{"formula": "reaction N2O* → N2* + O* on Ir(111) precovered with 1.9 hfac per nm²", "case": "1.61 nm² cell, hfac: hexafluoroacetylacetonate", "xc": "optB88-vdW//rev-vdW-DF2", "remark": "not checked against measurements", "reaction energy with each species adsorbed separately [eV]": -2.22}
{"formula": "H2* → 2 H* on the (10-12) facet of TaSi2, Si-terminated and precovered with 11.8 Si per nm²", "case": "A = 1.53 nm²", "xc": "rev-vdW-DF2", "remark": "not checked against measurements", "reaction energy with each species adsorbed separately [eV]": -1.10}
{"formula": "the reaction Rh(CH2CHCHCH2)(Cp)* + O* → Rh(CH2CHCHCH)(Cp)* + OH* on Rh(100)", "xc": "RPBE//rev-vdW-DF2", "remark": "this method puts whole depositions too far uphill; an adsorbate's ring lies on the surface, and has nearly left its metal", "reaction energy with each species adsorbed separately [eV]": -0.35}
{"formula": "reaction AlH(N(CH3)2)* → Al(N(CH3)2)* + H* on Al/Cu-terminated θ-CuAl2(101)", "xc": "RPBE//rev-vdW-DF2", "remark": "this method puts whole depositions too far uphill", "reaction energy with each species adsorbed separately [eV]": -0.11}
{"formula": "SiH4* + I* → SiH3* + HI* step on the (0001) surface of Ti5Si3 with mixed Si/Ti termination", "xc": "RPBE//rev-vdW-DF2", "remark": "not checked against measurements; the program warned about an electronic state", "reaction energy with each species adsorbed separately [eV]": 2.31}
{"formula": "α-cristobalite SiO2(101) with 4.9 single silanols per nm²", "case": "reaction O-AlEt2* + O3 → O-AlEt(CH2CH2-OOOH)* (oxidant's insertion; following O-H* + AlEt3 → O-AlEt2* + C2H6; the grafted Al is bonded to one O and one OH of the surface), 1.63 nm² cell", "xc": "rev-vdW-DF2//r2SCAN+rVV10", "remark": "not checked against measurements", "reaction energy relative to the separated reactants [eV]": -1.94, "reaction energy at the most stable site found, from separated reactants to product [eV]": -2.30}
{"formula": "Si(100)(2×1)-F, one F atop each dimer atom", "case": "etch step (*Si)2(*SiF)SiF + F(g) → (*Si)2SiF2 + *SiF• (F• breaking the Si-Si dimer bond; biaxially strained by +2%), cell area 1.23 nm²", "xc": "HSE06-D3(BJ)//r2SCAN+rVV10 with a ωB97M-V cluster correction", "remark": "not checked against measurements", "reaction energy from the separated reactants to the product [eV]": -4.00}
{"formula": "AlH(CH3)2F* dissociation to Al(CH3)2F* + H* on the RuAl(110) surface exposing both Al and Ru", "xc": "rev-vdW-DF2", "remark": "this method puts whole depositions too far uphill", "reaction energy with each species adsorbed separately [eV]": -0.67}
{"formula": "hydroxylated β-Ga2O3(010), with 5.8 terminal OH and 5.8 bridging OH per nm²", "case": "reaction O-H* + O-Ga(OH)2* → (O)2Ga(OH)* + H2O (condensation; following O-H* + GaMe3 → O-GaMe2* + CH4 and then O-GaMe2* + H2O → O-GaMe(OH)* + CH4 and then O-GaMe(OH)* + H2O → O-Ga(OH)2* + CH4; the grafted Ga is bonded to one O and one OH of the surface), 1.37 nm² cell", "xc": "HSE06-D3(BJ)//r2SCAN+rVV10", "remark": "not checked against measurements; may be largely strain", "ΔE to the non-interacting products (reaction energy) [eV]": 1.66, "reaction energy, final state = products on the surface before desorption [eV]": 0.44, "product desorption energy [eV]": 1.22}
{"formula": "the reaction Ni(NO)* → Ni* + NO* on Al-terminated NiAl(100)", "xc": "optB88-vdW//rev-vdW-DF2", "remark": "this method puts whole depositions too far uphill", "reaction energy with each species adsorbed separately [eV]": -1.50}
{"formula": "amorphous In2O3 network", "case": "reaction In-O + NH3 → In-NH2 + H-O of one molecule with one In-O bond, one representative bond of length 2.24 Å between the attacked In (bound to 6 O) and the departing O (bound to 4 In, at 99°, 100° and 103° to the bond)", "xc": "r2SCAN on r2SCAN+rVV10 geometries", "remark": "the same calculation in r2SCAN+rVV10 missed its lab check on reaction energies; a learned potential made the glass; other bonds change too; the search is unsure in glasses with a metal; the attacked bond doesn't fully break; includes a lasting rearrangement of the glass", "energy of reaction from the separated gas molecule and glass, negative when energetically favored [eV]": 2.04}
{"formula": "reaction acac* → CH3CCHC(CH3)O* + O* on Al/Cu-terminated η2-CuAl(001) (axes b < c < a)", "case": "acac: acetylacetonate", "xc": "RPBE//rev-vdW-DF2", "remark": "not checked against measurements", "reaction energy with each species adsorbed separately [eV]": -0.16}
{"formula": "reaction Zr(N(CH3)2)2* → Zr(N(CH3)2)* + N(CH3)2* on Al-terminated D023-ZrAl3(110)", "xc": "rev-vdW-DF2", "remark": "this method puts whole depositions too far uphill", "reaction energy with each species adsorbed separately [eV]": -0.01}
{"formula": "HfH(NH)* dissociation to Hf(NH)* + H* on the HfN(100) surface exposing both Hf and N", "xc": "optB88-vdW//rev-vdW-DF2", "remark": "this method puts whole depositions too far uphill", "reaction energy with each species adsorbed separately [eV]": 0.74}
{"formula": "reaction Ni(tmeda)Cl2* → Ni(CH3N(CH3)CH2CHN(CH3)CH3)Cl2* + H* on Ni(111)", "case": "tmeda: tetramethylethylenediamine", "xc": "optB88-vdW//rev-vdW-DF2", "remark": "this method puts whole depositions too far uphill", "reaction energy with each species adsorbed separately [eV]": -0.66}
{"formula": "CH4* dissociation to CH3* and H* on the Al/Co-terminated CoAl(110) surface at a preadsorbed AlCl coverage of 4.4 nm⁻²", "case": "A = 0.91 nm²", "xc": "r2SCAN+rVV10//rev-vdW-DF2", "remark": "not checked against measurements; the program warned about an electronic state; the slab's lower magnetic state isn't used", "reaction energy with each species adsorbed separately [eV]": -0.51}
{"formula": "amorphous SrTiO3 network", "case": "reaction Sr-O + HF → Sr-F + H-O of one molecule with one Sr-O bond, site picked for a low product: 2.54 Å bond, attacked Sr coordinated by 7 O, leaving O coordinated by 1 Ti and 3 Sr at 100°, 104°, 146° to the bond", "xc": "PBE0-D3(BJ) on r2SCAN+rVV10 geometries", "remark": "the same calculation in r2SCAN+rVV10 missed its lab check on reaction energies; a learned potential made the glass; other bonds change too; the search is unsure in glasses with a metal; the molecule falls apart with no barrier; the attacked bond doesn't fully break", "energy of reaction from the separated gas molecule and glass, negative when energetically favored [eV]": -2.16}
{"formula": "hydroxylated rutile SnO2(110) with 4.7 terminal and 4.7 bridging OH groups per nm²", "case": "reaction O-H* + O-ZnEt* → (O)2Zn* + C2H6 (later ligand exchange; following O-H* + ZnEt2 → O-ZnEt* + C2H6; the grafted Zn is bonded to one O and one OH of the surface), surface supercell of 1.29 nm²", "xc": "rev-vdW-DF2//r2SCAN+rVV10", "remark": "not checked against measurements; sensitive to the slab's thickness", "ΔE to the non-interacting products (reaction energy) [eV]": 0.57, "reaction energy, final state = products on the surface before desorption [eV]": 0.20, "product desorption energy [eV]": 0.37}
{"formula": "HCHO(a) → HCO(a) + H(a) on Ru(0001) precovered with 1.3 1,5-COD/nm²", "case": "1.59 nm² cell, cod: 1,5-cyclooctadiene", "xc": "RPBE//rev-vdW-DF2", "remark": "not checked against measurements", "reaction energy with each species adsorbed separately [eV]": -0.33}
{"formula": "Ge(111) with a monolayer of H (one on each outermost Ge atom)", "case": "etch step (*Ge)3GeH + Br(g) → (*Ge)3Ge• + HBr(g) (Br• taking H), in-plane cell area of 1.25 nm²", "xc": "rev-vdW-DF2//r2SCAN+rVV10", "remark": "not checked against measurements; without the halogen atom's spin-orbit coupling", "ΣE(isolated products) − ΣE(isolated reactants) [eV]": -0.90, "energy change on forming the adsorbed products from the separated reactants [eV]": -1.18}
{"formula": "the reaction SiH2Cl2* → SiHCl2* + H* on Si-terminated CoSi2(111) precovered with 1.8 PF3 per nm²", "case": "1.12 nm² cell", "xc": "rev-vdW-DF2", "remark": "not checked against measurements", "reaction energy with each species adsorbed separately [eV]": -0.86}
{"formula": "reaction SiH4* → SiH3* + H* on Si-terminated NbSi2(10-12) precovered with 7.8 CH3 per nm²", "case": "A = 1.53 nm²", "xc": "r2SCAN+rVV10//rev-vdW-DF2", "remark": "not checked against measurements; the surface itself rearranges; the layer rearranges into a higher form than its reference, and a lower one may exist; may include a further rebuilding of the surface", "reaction energy with each species adsorbed separately [eV]": -0.69}